clean (110) surface of tungsten, reaction [C5H14NSi]* + Si2Cl6 → Cl* + [C5H14NSi]Si(SiCl3)Cl2* at a full inhibitor layer of (dimethylamino)trimethylsilane (bound by SiMe3(NMe2) → SiC5H14N* + ½ H2; 2.0 per nm²), lateral cell area 1.48 nm², under 10 Pa of gas | transition-state theory on r²SCAN+rVV10 (remark: not checked against measurements; an unconfirmed saddle; with estimated vibrations) | base-10 logarithm of the Arrhenius A factor for reaction from the adsorbed precursor state in s⁻¹ at 400 °C 12.4
clean (100)-oriented TiN surface, reaction RuCpEt(CO)2 → Ru(C5H5)Et(CO)* + CO* (RuCpEt(CO)2 = dicarbonyl(cyclopentadienyl)(ethyl)ruthenium) at a full inhibitor layer of acetic acid (bound by AcOH → C2H3O2* + ½ H2; 5.6 per nm²), less one molecule per cell,, lateral cell area 1.78 nm², under 10 Pa of gas | transition-state theory on r²SCAN+rVV10 (remark: not checked against measurements; with estimated vibrations) | base-10 logarithm of the Arrhenius A factor for reaction from the adsorbed precursor state in s⁻¹ at 250 °C 12.0 | log k (base 10, k in s⁻¹) for the surface reaction from the adsorbed state at 250 °C -5.4
Mo(110) with a (2×1) array of threefold-coordinated O adatoms at a coverage of 0.5 ML, reaction [C4H9S]* + Hf(NMe2)4 → NMe2* + [C4H9S]Hf(NMe2)3 (Hf(NMe2)4 = tetrakis(dimethylamido)hafnium) at a full inhibitor layer of butanethiol (bound by BuSH → C4H9S* + ½ H2; 5.0 per nm²), less one molecule per cell,, lateral cell area 1.82 nm², under 10 Pa of gas | transition-state theory on r²SCAN+rVV10 (remark: not checked against measurements; a higher saddle may lie on the way; an inhibitor lifts off the surface, over an unknown barrier; from a constrained structure, not a true saddle; the reference layer relaxed to a lower form; with estimated vibrations) | base-10 logarithm of the Arrhenius A factor for reaction from the adsorbed precursor state in s⁻¹ at 250 °C 7.8 | log k (base 10, k in s⁻¹) for the surface reaction from the adsorbed state at 250 °C -23.1
β-phase Si₃N₄ (0001) facet with areal densities [Cl] = 6.0 nm⁻² and [NH] = 6.0 nm⁻², reaction Cl* + MoF6 → F* + MoF5Cl, lateral cell area 1.50 nm², under 10 Pa of gas | transition-state theory on r²SCAN+rVV10 (remark: this method missed its lab check on sticking probabilities; with estimated vibrations) | base-10 logarithm of the Arrhenius A factor for reaction from the adsorbed precursor state in s⁻¹ at 250 °C 10.9 | log k (base 10, k in s⁻¹) for the surface reaction from the adsorbed state at 250 °C -5.4
amorphous HfO₂ surface bearing 6.7 OH groups per nm², reaction O-H* + HfCl4 → O-HfCl3* + HCl at a full inhibitor layer of trichloro(propyl)silane (bound by Si(nPr)Cl3 + H* → SiC3H7Cl2* + HCl; 2.5 per nm²), lateral cell area 1.19 nm², under 10 Pa of gas | transition-state theory on r²SCAN+rVV10 (remark: not checked against measurements; from a constrained structure, not a true saddle; one patch of a glass that a learned potential made; the true top may be higher; with estimated vibrations) | base-10 logarithm of the Arrhenius A factor for reaction from the adsorbed precursor state in s⁻¹ at 250 °C 13.1
O-Co(C₅H₅)*-modified a-SiO₂ (4.1 OH per square nanometre), the chemisorbed product of O-H* + CoCp2 → O-Co(C₅H₅)* + CpH, reaction Co(C5H5)* + H2 → CoH(C5H5)* + H* (with that H on an atom that held the fragment), lateral cell area 1.45 nm², under 10 Pa of gas | transition-state theory on r²SCAN+rVV10 (remark: not checked against measurements; a spin crossing wasn't calculated; an unconfirmed saddle; one patch of a glass that a learned potential made; the precursor's own reaction is doubtful; the slab has a lower form; with estimated vibrations) | base-10 logarithm of the Arrhenius A factor for reaction from the adsorbed precursor state in s⁻¹ at 250 °C 12.1 | log k (base 10, k in s⁻¹) for the surface reaction from the adsorbed state at 250 °C 1.7
bare Cu(111), reaction [C5H7O2]* + Ru(chd)(CO)3 → [C5H7O2]Ru(chd)(CO)2* + CO (Ru(chd)(CO)3 = tricarbonyl(1,3-cyclohexadiene)ruthenium) at a full inhibitor layer of acetylacetone (enol) (bound by Hacac → C5H7O2* + ½ H2; 2.7 per nm²), 1.48 nm² cell, gas at 10 Pa | transition-state theory on r²SCAN+rVV10 (remark: not checked against measurements; a structure isn't fully relaxed; from a constrained structure, not a true saddle; with estimated vibrations) | base-10 logarithm of the Arrhenius A factor for reaction from the adsorbed precursor state in s⁻¹ at 250 °C 14.1 | log k (base 10, k in s⁻¹) for the surface reaction from the adsorbed state at 250 °C -6.4
amorphous Al2O3 with 7.2 OH per nm², reaction MoCl5 → MoCl4* + Cl* at a full inhibitor layer of FC6H4NH2 (bound by FC6H4NH2 + OH* → C6H5NF* + H2O; 3.6 per nm²), 1.11 nm² cell, gas at 10 Pa | transition-state theory on r²SCAN+rVV10 (remark: not checked against measurements; an unconfirmed saddle; one patch of a glass that a learned potential made; the adsorbed precursor is ionized, so this holds only at about one per cell; the slab has a lower form; with estimated vibrations) | base-10 logarithm of the Arrhenius A factor for reaction from the adsorbed precursor state in s⁻¹ at 400 °C 10.3 | log k (base 10, k in s⁻¹) for the surface reaction from the adsorbed state at 400 °C 0.6
clean (0001) surface of ruthenium, reaction [C6H17N2Si]* + HfCp2Me2 → Me* + [C6H17N2Si]Hf(C5H5)2Me* (HfCp2Me2 = bis(cyclopentadienyl)dimethylhafnium) at a full inhibitor layer of bis(dimethylamino)dimethylsilane (bound by SiMe2(NMe2)2 → SiC6H17N2* + ½ H2; 1.9 per nm²), less one molecule per cell,, lateral cell area 1.57 nm², under 10 Pa of gas | transition-state theory on r²SCAN+rVV10 (remark: not checked against measurements; from a constrained structure, not a true saddle; with estimated vibrations) | base-10 logarithm of the Arrhenius A factor for reaction from the adsorbed precursor state in s⁻¹ at 250 °C 13.1 | log k (base 10, k in s⁻¹) for the surface reaction from the adsorbed state at 250 °C -6.9